Calculated properties

[PET-OMat-S (machine-learned potential)] Na2Li2Se3S (P3m1) (remark: doubtful: the cell and its end members may not have kept one structure): ΔE_mix vs. P3m1 NaLiS2 and P3m1 NaLiSe2 = 17.47 meV/atom